Calculated properties

## V5Al in C2/m, #12, Ta_V defect (site 2 of 3), site fraction 1/20
HSE06 results
density of states within about 0.4 eV of the Fermi energy: 0.626 states/eV per atom

## CsKZnSn in P2_1/m, #11
r2SCAN-L results
theoretical max. energy gap near E_F: 0.267 eV
theoretical electronic gap between occupied and empty levels: 0.267 eV